Computed values

We ran GGA-PBEsol on NbTiGe2As2 in #99 and found that its theoretical VBM–CBM gap is 0.00 eV.
When Mg3Zn3GeO8 in C2/m is calculated with GGA-PBEsol, the G_VRH is 81.10 GPa, the Hill-averaged Young's modulus is 206.9 GPa, the maximum phonon frequency at Γ (simulation cell) is 592.4 cm⁻¹, the excess enthalpy over a mechanical mixture of Fm-3m Mg6GeO8 and Fm-3m Zn6GeO8 is -4.635 meV/atom, the ν_VRH is 0.275 and the v_L (polycrystal) is 7.117 km/s.
We ran GGA-PBEsol on K2SCl6 in Fm-3m and found that its static dielectric constant ε_0 is 10.1.
When ZnNiPdCa2 in #44 (-1.5% (001) biaxial strain) is calculated with HSE12s, the N(E) within ~0.2 eV of E_F is 0.337 states/eV per atom, the elastic strain energy is 2.682 meV/atom and the mean in-plane normal stress in the tension-positive convention is -1.435 GPa.